First-principles data

[PBEsol] ordered Mg0.4Zn0.6Se (space group I4/mmm): density of states within about 0.2 eV of the Fermi level = 0.205 states/eV per atom, shear modulus (Hill average) = 41.19 GPa, Young's modulus (Hill average) = 104.1 GPa, elastic constant C11 = 127.9 GPa, elastic constant C12 = 48.33 GPa, elastic constant C13 = 45.44 GPa
[r²SCAN] SrCuIn intermetallic (space group C2/m), lattice parameters set to SrAgIn values: phonon-limited resistivity at 300 K = 63 μΩ cm